1. monoclinic arsenic trioxide in P2_1, isolated sheet, 2-layer: r2SCAN+D3(BJ)-ATM (remark: doubtful) ionization potential 6.21 eV
2. SrO4Cl2, neutral Sr-site vacancy (V(Sr)) in a sheet, 28-atom cell, chemical potentials of the pure elements: DFT (LDA) (remark: doubtful: it includes the strain energy of another functional's geometry) defect formation energy 8.65 eV
3. MnFeNi2 in Pmmm, (110) surface, 8.1 Å film: MEAM (force field) (remark: not the ground state) surface energy 1.74 J/m²
4. cubic AuSnSb(001) surface in P2_13, 6.6 Å thick film: DFT (r2SCAN) (remark: doubtful: the cells may differ in a second way, such as a distortion that only some of them made, so their differences needn't come from the stated change) work function 4.38 eV
5. monoclinic Pb2Ti4O9F2 in C2/m, neutral O-site vacancy (V(O)) (site 4 of 5), 34-atom cell, chemical potentials of the pure elements: hybrid DFT (HSE06) (remark: doubtful: it includes the strain energy of another functional's geometry) defect formation energy 5.56 eV
6. rhombohedral CaYPS in R3m: TASK (remark: doubtful) mean electron mass 0.34 electron masses
7. rhombohedral Y8GaSe4S3 in R-3m, Br at the Se position (Br(Se)) (site 2 of 2), 1 out of 8: DFT (PBEsol) density of states within about 0.4 eV of the Fermi level 0.376 states/eV per atom
8. Ti4Mo2Ge5 in C2/c, Al substituting for Ge (next to 2 Ge, 4 Mo and 5 Ti), 1 in 20: hybrid DFT (HSE06) substitution energy 0.11 eV